{"formula": "rhombohedral thallium bismuth telluride (TlBiTe2)", "sg": "R-3m", "case": "neutral Bi vacancy, Bi-rich growth conditions", "xc": "r2SCAN+rVV10", "ΔE_f without atomic relaxation [eV]": 2.41}
{"formula": "pseudowollastonite-type SrGeO3", "sg": "C2/c", "case": "neutral Ge vacancy, site 4e at 0 0.84 0.25, Ge-rich", "xc": "DFT (r2SCAN)", "ΔE_f without atomic relaxation [eV]": 11.71, "change in total magnetization [Bohr magnetons]": 2}
{"formula": "orthorhombic CoMoTeO6", "sg": "P21212", "case": "neutral Te vacancy, Te-rich growth conditions", "xc": "r2SCAN+U+rVV10", "ΔE_f without atomic relaxation [eV]": 9.35, "change in total magnetization [Bohr magnetons]": 2}
{"formula": "orthorhombic Ba4P3", "sg": "Pbam", "case": "neutral Ba vacancy, Wyckoff site 4g, x = 0.23, y = 0.58, z = 0, barium-rich environment", "xc": "r2SCAN+rVV10", "ΔE_f without atomic relaxation [eV]": 4.60, "change in total magnetization [Bohr magnetons]": 0.0}
{"formula": "hexagonal Fe3Al2Ge", "sg": "P63/mmc", "case": "neutral Fe vacancy, Fe-rich growth conditions", "xc": "DFT (r2SCAN)", "ΔE_f without atomic relaxation [eV]": 1.57, "change in total magnetization [Bohr magnetons]": 2}
{"formula": "LaNiBN", "sg": "P4/nmm", "case": "neutral B vacancy, B-rich", "xc": "DFT (r2SCAN)", "ΔE_f without atomic relaxation [eV]": 2.52, "change in total magnetization [Bohr magnetons]": 0.0}
{"formula": "cubic lanthanum hexaboride (LaB6)", "sg": "Pm-3m", "case": "neutral La vacancy, La-rich growth conditions", "xc": "DFT (r2SCAN)", "ΔE_f without atomic relaxation [eV]": 4.20}
{"formula": "monoclinic dicalcium hexaborate (Ca2B6O11)", "sg": "P21/c", "case": "neutral B vacancy, 4e (0.29, 0.06, 0.96), B-rich environment", "xc": "DFT (r2SCAN)", "ΔE_f without atomic relaxation [eV]": 10.95, "change in total magnetization [Bohr magnetons]": 1}